First-principles data

1. HfPtPd2Ge2 (P2/m, #10), applied [100]–[010] shear of +3.6%: PET-OMAD-S (machine-learned potential) energy relative to the unstrained cell 2.880 meV/atom, shear stress 1.605 GPa
2. Sr2GeTe3 (P-3m1, #164): SevenNet-0 (machine-learned potential) shear modulus (Hill average) 19.28 GPa, Young's modulus (Hill average) 48.21 GPa, Poisson's ratio (Hill average) 0.251, longitudinal speed of sound in a polycrystal 3.357 km/s, transverse speed of sound in a polycrystal 1.937 km/s, elastic Debye temperature 197.7 K